Simulation summary

Crystal & Case & Method & Remark & Result \\
\hline
c-Si & Au_Si-F_i, charge -1, C1 but nearly Cs symmetry & r2SCAN meta-GGA & - & bond length F-Si (at the defect, 64-site cell, one k-point) 1.631 Å; net spin moment 1 μB \\
OH-terminated α-cristobalite SiO2(101) bearing 4.9 single Si–OH groups per square nanometer & F atom (bonded to Si of the surface) of reacted XeF2 (split into FHOXe (with OH from the slab, with no bond to the surface) and F (on Si)), coverage 0.61 per nm² & r²SCAN+rVV10 & other products may be lower & bond length F-Si (to the surface) 1.58 Å; height above the adsorbate-free surface's top heavy atom -0.3 Å \\